Computed values

Hafnium at the zirconium position (HfZr) in ordered Zr0.4Ti0.6N in R-3m (1 of 8 replaced) was studied in PBEsol, where its D(E) averaged from about 0.4 eV below to about 0.4 eV above EF equals 0.369 states/eV per atom.